Task: estimate the r2SCAN+rVV10 result for the reaction In-O + HF → In-F + H-O of one molecule with one In-O bond in In2O3 in the amorphous state (reaction product for a single bond of length 2.08 Å selected for low TS energy, target In bound to 5 O, departing O bound to 3 In at 118° and 119° from the bond) (remark: a learned potential made the glass; other bonds change too; the molecule falls apart with no barrier; the attacked bond doesn't fully break).
Answer: leaving-group distance d(In–O_lg) at the attacked In 2.18 Å, In–F distance (attacked atom to the molecule's F) 2.28 Å, distance between the F of the molecule and the transferred H 2.66 Å and distance of the transferred hydrogen atom from the leaving oxygen atom 1.01 Å